Calculated properties

[DFT (r2SCAN)] triclinic Dy2O14S2Te2Zn [P-1]: highest polar LO phonon frequency = 1229 cm^-1